Task: estimate the DFT-r2SCAN result for N18 Na8 Ta9 in C2/m, no. 12.
Answer: bulk modulus B 131 GPa

Task: estimate the r²SCAN+U result for Cu3 Mg16 O19 in P1, no. 1.
Answer: bulk modulus B 168 GPa